Computed values

At the r2SCAN level, BaSrPt2Ga2Sn4 (space group Amm2) shows a mean bond length at the Sr site for 17-fold coordination of 3.623 Å.